DFT results

According to HSEsol, monoclinic Bi1 Br1 Ca1 O2 (P2₁/m, No. 11) has a volume of 20 Å³ per atom.

According to the free ion's multiplets, Eu3SnI8 (P-3m1) has an effective magnetic moment of the free f ion at 300 K of 7.9 μ_B.

According to r²SCAN, orthorhombic B5 Ir1 Sc2 Ti2 (Cmcm, No. 63) has a formation energy per atom of -1.0 eV atom⁻¹.

According to PBE, rhombohedral F6 Ni1 Ru1 (R-3, No. 148) has a calculated minimum direct band gap of 0.14 eV.

According to r²SCAN, rhombohedral Cr1 Hf1 N2 (R-3m, No. 166) has a formation energy per atom of -1.3 eV atom⁻¹.

According to r²SCAN, tetragonal F4 K1 Tl1 (I4₁/amd, No. 141) has a volumetric mass density of 5.94 g/cc, a decomposition energy (negative if stable) of 64 meV atom⁻¹ and a cohesive energy of 3.43 eV atom⁻¹. In the lab, F4 K1 Tl1 (P31) shows a density of 5.65 g/cm³ (measured density).

At the r²SCAN level, rhombohedral Ca1 Hf1 Lu2 O6 (R3, No. 146) shows a net magnetization of 0.0 Bohr magnetons per atom.

At the r2SCANh level, orthorhombic Al1 Li1 P2 (C222₁, No. 20) shows a net magnetization of 0.0 Bohr magnetons per atom.

According to r2SCANh, ScVCl2F4 (P1) has a calculated minimum direct band gap of 2.56 eV and a volumetric mass density of 3.12 g/cc.

At the r2SCANh level, Ruddlesden-Popper Ba₂ZrS₄ shows a volume of 28 Å³ per atom.

According to r2SCAN+U, orthorhombic O4 Sn1 V1 (Cmmm, No. 65) has a calculated energy band gap of 1.2 eV.

At the r2SCAN+U level, Fe2VO4F2 (P42/mnm) shows a calculated energy band gap of 1.0 eV.

According to r²SCAN, hexagonal Os3 Zr5 (P6₃/mcm, No. 193) has a formation energy per atom of -0.4 eV atom⁻¹.

At the r²SCAN level, NaPd3O6 (C2/m) shows a formation energy per atom of -0.7 eV atom⁻¹.

According to r²SCAN, Li2NiH6 (P42/mnm) (no spin) has a volumetric mass density of 1.81 g/cc and a cohesive energy of 2.57 eV atom⁻¹.

According to r²SCAN, triclinic F3 Pb1 (P1, No. 1) has a net magnetization of 0.0 Bohr magnetons per atom.